DFT results

Formula  System  Theory  Remark  Result
N-site C at the interface of TiN(111) with GaN(10-10)  impurity sheet density 3.03×10¹⁴ cm⁻²  HSE06  the contact is strongly strained; a lone dopant may differ; an idealized interface; the same calculation in r2SCAN failed its lab check on Si and Ge  ΔE (substituting for N in bulk GaN, relative to the main interface site) 1.82 eV; solute energy measured from the principal interface site (substitutional for N, third GaN atomic plane) 1.11 eV; solute energy measured from the principal interface site (substitutional for N, third TiN atomic plane) 0.00 eV; ΔE (substituting for N in bulk TiN, relative to the main interface site) -0.72 eV
SrF2(111) (fluorite structure)–Al(001) interface  -  r2SCAN+rVV10  -  interlayer distance at the interface 2.18 angstrom
PdTe/Ge(110) contact  -  r²SCAN  -  interfacial energy γ 0.45 J m⁻²
tetragonal AgAlS2(110)/tetragonal ZnSiAs2(110) junction, coincidence cell 2  -  r2SCAN+rVV10  -  reversible work per unit area to separate the interface into two free surfaces 0.76 J m⁻²; closest atomic contact across the interface 2.21 angstrom; interfacial dipole step Δ_dip 0.20 eV
tetragonal Pt2Si(101)/cubic Gd2O3(110)  -  r2SCAN+rVV10 with HSE06 band edges  this method failed a lab check: a barrier's change between two metals on one substrate; 4f levels left out  n-type SBH 2.75 eV; p-type SBH 2.64 eV
tetragonal NiSi3P4(100)/cubic Sc2O3(100) heterojunction  -  r2SCAN+rVV10 with HSE06 band edges  -  hole barrier from the film into the substrate 3.69 eV; electron barrier from the substrate into the film -1.08 eV
Cmc21 Zn2PN3(100) on P3121 AlPO4(10-10)  -  r2SCAN+rVV10 with HSE06 band edges  -  hole barrier from the film into the substrate 3.12 eV; electron barrier from the substrate into the film -0.51 eV
As in place of Si at the interface of TiSi(001) on Si(111)  1.95×10¹⁴ per cm²  r²SCAN  the contact is strongly strained; an idealized interface; this method failed its lab check  E_rel (Si site, TiSi atomic layer 2, main interface site = 0) 0.60 eV; ΔE (substituting for Si in bulk TiSi, relative to the main interface site) 0.71 eV
Ti5Si3/InGaP2(001) contact  -  r²SCAN  -  interfacial energy γ 0.25 J m⁻²
Pt/H-terminated diamond(100) contact  -  r2SCAN with HSE06 band edges  this method failed its lab check  n-type SBH 4.92 eV; p-type SBH 0.38 eV
I-42d ZnSnP2(110) on P-4m2 AlInAs2(100) [zincblende (110)]  -  HSE06  not checked against measurements  hole barrier from the film into the substrate -0.20 eV; electron barrier from the substrate into the film 0.11 eV
CuAu(101) on ReB2(10−10) (rhenium diboride structure)  -  r2SCAN+rVV10  -  reversible work per unit area to separate the interface into two free surfaces 3.23 J m⁻²; work of adhesion (lesser of the work of separation and twice the metal surface energy) 2.81 J m⁻²; contact angle θ 0 deg; interlayer distance at the interface 2.04 angstrom
In substituting for Si at the Si(001)/SiO2 interface (graded model)  impurity sheet density 1.69×10¹⁴ cm⁻²  r²SCAN  includes band bending; a lone dopant may differ; an idealized interface; this method failed its lab check  upward shift of the SiO2 band edges relative to silicon caused by the dopant 0.46 eV
P-6m2 NbN(10-11) on Pnma Sb2Se3(100)  -  r2SCAN+rVV10  this method failed a lab check: work of separation  work per unit area to separate the interface into two free surfaces 2.33 J m⁻²
interstitial oxygen impurity at the interface between Al(001) and Ge(001)  impurity sheet density 1.55×10¹⁴ cm⁻²  r²SCAN  an idealized interface; this method failed its lab check  ΔE (main interface site → interstitial site in Ge interior) 2.37 eV; relative energy of the interface interstitial (main interface site as zero) 0.00 eV; interface Al-site substitution energy relative to the main interface site -0.10 eV; ΔE (main interface site → interstitial site in Al interior) 0.07 eV
tetragonal Si3Ge(110) [diamond structure (100)]/tetragonal ZnGeAs2(100) heterojunction, coincidence cell 3  -  HSE06  not checked against measurements  hole barrier from the film into the substrate -0.38 eV; electron barrier from the substrate into the film -0.58 eV
ScSi/Si(111) contact, with O segregated at the interface  -  r²SCAN  -  interfacial energy γ -0.43 J m⁻²
WTe2 on PtTeSe  -  HSE06 with r2SCAN's spin-orbit shift  -  calculated band gap Eg of the bottom layer 1.131 eV; calculated band gap Eg of the top layer 1.139 eV
Pd/Ga2AsSb(110) contact  -  r2SCAN with HSE06 band edges  this method failed a lab check: a barrier's change between two contacts on one III–V crystal; this method failed a lab check: a barrier's change between two nitrides or other such compounds on Si or Ge  n-type SBH 0.24 eV; p-type SBH 0.17 eV
Ir(111)–single-layer GeSe interface  -  r2SCAN+rVV10  -  unrelaxed interfacial cleavage energy 1.875 J m⁻²; equilibrium interlayer distance deq 2.426 angstrom; contact work function 5.635 eV; vacuum level (VL) shift due to the added sheet -1.255 eV
cubic AlP(110)/tetragonal CuAlSe2(110) heterojunction  -  r2SCAN+rVV10 with HSE06 band edges  -  hole barrier from the film into the substrate -0.37 eV
Hf3Ta electrode on a-Al2O3  -  r²SCAN  a learned potential made the glass  Φm of the separated electrode 3.522 eV; work of separation with slabs frozen at the interface geometry 3.676 J m⁻²
cubic ZnGa2O4(100)/cubic Rh(100) junction  -  r2SCAN+rVV10  carriers leaked into the film; this method missed its lab check  optical dielectric constant of the film along the surface normal 3.89
InTaO4(010) (wolframite structure)–In(101) interface  -  r2SCAN+rVV10  -  interlayer distance at the interface 2.22 angstrom